PdNi2 (space group C2/c, #15) | DFT (PBE) | density of states within about 0.2 eV of the Fermi level: 1.581 states/eV per atom | spin polarisation near the Fermi level: -79.52 % | largest spin moment on one atom: 0.754 μB
Ag (space group R-3m) | optB88-vdW | density of states within about 0.2 eV of the Fermi level: 0.283 states/eV per atom | mean Fermi velocity: 13.28 10⁵ m/s
CuMnP (space group P-62m) | WC | density of states within about 0.2 eV of the Fermi level: 0.690 states/eV per atom | spin polarisation near the Fermi level: -35.59 % | largest spin moment on one atom: 1.637 μB
YNi2Si2 (space group I4/mmm), +1.6% uniaxial strain along [100], other dimensions held | DFT-LDA | density of states within about 0.2 eV of the Fermi level: 0.606 states/eV per atom
Rb2Sn2H5Br (space group P4/mmm, #123) | PBE+D3 (remark: doubtful) | density of states within about 0.2 eV of the Fermi level: 0.063 states/eV per atom
BaMn2SnO6 (space group P4/mmm, #123), at 6 GPa | DFT (PBEsol) | density of states within about 0.2 eV of the Fermi level: 0.258 states/eV per atom | spin polarisation near the Fermi level: 58.72 % | largest spin moment on one atom: 2.810 μB
FeCoSi4 (space group R-3m, #166), +2.4% uniaxial strain along [1-100], other dimensions held | vdW-DF | density of states within about 0.2 eV of the Fermi level: 0.673 states/eV per atom | energy relative to the unstrained cell: 4.942 meV/atom | uniaxial stress, positive in tension: 4.670 GPa
ZnGeN2 (space group P-6m2, #187), at 4 GPa | PBE+D3(BJ) | density of states within about 0.2 eV of the Fermi level: 0.320 states/eV per atom